Computed values

When LuBO3 (space group C2/m) (gap: HSE06, wavelength: 400, thickness: 500) is calculated with r2SCAN with independent particles and HSE06's gap, at 400 nm, the 400 nm refractive index is 1.76 and the birefringence Δn at 400 nm is 0.052.